Calculated properties

- H-capped Si0.5Ge0.5(100)-(2×1) surface (one H per dimer atom) to which 6.5 O per nm² have been added, recoil ejection of SiHO2 from the surface, kick along the outward normal to the group SiHO2 as a whole with ligands that it shared with its neighbours, which has 1 Si-O, 1 O-Ge and 1 O-Si bonds to the surface and whose Si lies 1.21 Å below the highest atom, 1.22 nm² cell at 0 K, one trajectory after a recoil of 16.16 eV: r2SCAN molecular dynamics kinetic energy of the SiHO2 along the normal (at 85.15 fs) 2.48 eV, kinetic energy of the SiHO2 along the normal (at 104.65 fs) 2.28 eV